Within DD-PBE0 on HSE06 geometries, niobium substituting for gallium in zincblende GaP [No. 216] (charge +1, spin 1/2, about D2d symmetry, nucleus: Ga with 4 P at 2.36 Å, 7.72 Å from the atom with the most spin, mean of 8 alike) is found to have a net spin on the atom (in its Voronoi cell) of 0.001 electrons.